Calculated properties

crystal; symmetry; method; atomic volume [Å3/atom]
Sr2CaSe3; P-3m1; r2SCAN meta-GGA; 29.3
ScRhCuZn; F-43m; optB88-vdW; 15.2